Simulation summary

electron-attachment-induced fragmentation of vapor-phase TaF2(OH) into TaF(OH)⁻ and neutral F by r2SCAN-D4//ωB97X-D3(BJ) (remark: not checked against measurements; a ground state's spin is unsure) => thermochemical onset at 0 K 5.79 eV
Zn-site Si with added H close to the a-Al2O3/a-InGaZn4O7 interface, 2.6 Å into the amorphous InGaZn4O7 from interface 1 by HSE06 (remark: one site in one model; one charge is only metastable; the glass itself may hold the carrier; includes a wider rearrangement of the stack; this method missed its lab check) => (+3/+2) charge transition level above the VBM of amorphous InGaZn4O7 2.86 eV
Ga2O3 in the amorphous state, O atom (bonded to 3 Ga; 3.55 Å from the defect) at interstitial H (charge +1; as a hydroxyl; nearest metals Ga at 2.4 Å, Ga at 2.5 Å, Ga at 2.5 Å, Ga at 2.7 Å and Ga at 2.8 Å) by r²SCAN (remark: such values missed their lab check; a learned potential made the glass) => ¹⁷O quadrupolar coupling constant C_Q 6.96 MHz, electric-field-gradient (EFG) asymmetry η 0.14
WSi2 (I4/mmm), Pt on Si's site, rich limits set by the pure elements or spontaneous vacancies, ignoring other compounds by PBEsol on r2SCAN geometries (remark: not checked against measurements; may not be converged with the cell's size) => solution energy of Pt under W-rich conditions, relative to bulk Pt 1.29 eV, solution energy of Pt under Si-rich conditions, relative to bulk Pt 1.96 eV
180° domain wall on the (10-10) plane in wurtzite Al0.741Mg0.130Zr0.130N, the zigzag inversion boundary IDB*, one random arrangement of 216 sites by PBEsol on r2SCAN+rVV10 geometries (remark: not checked against measurements) => wall energy 160 mJ/m², average domain wall migration barrier per unit area for a one-step advance of a flat wall 307 mJ/m²
an isolated pair of neutral W and Ir atoms, lowest electronic state found, relative to the separate atoms by scalar-relativistic LDA (remark: not checked against measurements; lacks spin-orbit coupling, which matters here) => energy relative to the separated atoms at R = 1.1 Å 167.5 eV, energy relative to the separated atoms at R = 1.2 Å 99.02 eV, energy relative to the separated atoms at R = 1.3 Å 56.83 eV, energy relative to the separated atoms at R = 1.4 Å 30.69 eV, energy relative to the separated atoms at R = 1.5 Å 14.60 eV, energy relative to the separated atoms at R = 1.6 Å 4.779 eV
gaseous CoClBr⁻, triplet, anion of: bromochlorocobalt by ωB97X-D3(BJ) => zero-point energy 0.048 eV
Sn on B's site beside Cl on N's site in free-standing monolayer h-BN by rev-vdW-DF2 => favored charge state with the Fermi energy at the gap centre 0.00 e
Pt5P2 (C2/c), r2SCAN structure, axes b < c < a by PBEsol => resistivity scaling figure of merit ρλ (constant-λ approximation, from orientation-averaged σ) 17.7 ×10⁻¹⁶ Ω m²
titanium trialuminide (I4/mmm), random distribution of titanium vacancies, D022 structure, 3.1 per 100 lattice sites, or 12% of the Ti sites by r2SCAN on PBEsol geometries => approx. Ti share of PDOS(E_F) 84 %, approx. Al share of PDOS(E_F) 16 %
Si(111):F (1 F per top Si), etch step (*Si)2SiF2 + H2O(g) → (*Si)SiF2(OH) + *SiH (H2O breaking the Si-Si back bond; once the site has reacted with 1 F2), 1.15 nm² cell by HSE06-D3(BJ)//r2SCAN+rVV10 with a ωB97M-V cluster correction (remark: not checked against measurements; an adsorbed atom starts beneath the surface) => ΔE_ads prior to reaction (< 0 when bound) -0.33 eV
stack of MoS2, WS2 and WS2 (bottom to top) in AbA BcB CaC stacking, sites lettered from the bottom, anions in capitals, strained to a common lattice by optB86b-vdW (remark: not checked against measurements) => interplanar spacing across the van der Waals gap between layers 1 and 2 from the bottom 3.056 angstrom, interplanar spacing across the van der Waals gap between layers 2 and 3 from the bottom 3.070 angstrom